First-principles data

Crystal  Symmetry  Method  Theoretical band gap [eV]
titanium cobalt boride (Ti2Co6B)  #225  DFT (PBEsol)  0.00